DFT results

## K2MnCl4Br2 [I4/mmm], (101) surface, 17.0 Å film
HISS results
magnetization M: 0.33 μB/atom

## (101̄1) trigonal N₂PU₂ surface [P3̄m1], film 5.8 angstroms in thickness
LDA results
magnetization M: 0.42 μB/atom

## monoclinic O<sub>4</sub>Rb<sub>4</sub>Rh [C2/m]
SCAN results
magnetization M: 0.33 μB/atom

## hexagonal BMn<sub>6</sub>Si<sub>2</sub> [P-62m]
r2SCAN results
magnetization M: 1.99 μB/atom

## Rh<sub>8</sub>Ru, (100)-oriented film, roughly 8 Å in thickness, a {110} face of the cubic parent, outermost rhodium substituted with nickel
r2SCAN results
magnetization M: 0.45 μB/atom

## tetragonal Br<sub>10</sub>Cs<sub>4</sub>IrRh [I4/mmm]
BEEF-vdW results
magnetization M: 0.06 μB/atom

## Ti3Ru [Fm-3m], (110) surface, 4.4 Å film
BEEF-vdW results
magnetization M: 0.49 μB/atom

## rhombohedral GeNiO<sub>3</sub>(0001) surface [R-3], thickness t = 9.1 Å
r2SCAN results
magnetization M: 0.40 μB/atom

## Fe2Pd3Ni, (100) film, about 12 Å thick ({112} on the underlying tetragonal axes), with Co for the outermost Fe
BLYP results
magnetization M: 1.19 μB/atom

## MgLa2IrO6 [P21/c], (010) surface, 11.2 Å film
r2SCAN+D3(BJ) results
magnetization M: 0.10 μB/atom

## DyCo₂Si₂ [I4/mmm, tetragonal]
HISS results
magnetization M: 1.01 μB/atom

## tetragonal BMn<sub>2</sub>(100) surface [I4/mcm], thickness t = 5.0 Å
r2SCAN results
magnetization M: 1.71 μB/atom